silver selenide (P-3m1) by hybrid DFT (HSE06) => density of states within about 0.2 eV of the Fermi level 0.063 states/eV per atom
NbRh (P2/m) by DFT-PBEsol => formation energy -0.4 eV per atom
lithium potassium tungstate (I-4) by GW (G0W0@r2SCAN) => calculated smallest direct gap 7.459 eV
SnSrTeO6 (P312) by hybrid DFT (HSE06) => elastic constant C33 105.0 GPa, elastic constant C44 39.09 GPa, Poisson's ratio (Hill average) 0.289, longitudinal speed of sound in a polycrystal 5.484 km/s, transverse speed of sound in a polycrystal 2.987 km/s, elastic Debye temperature 406.0 K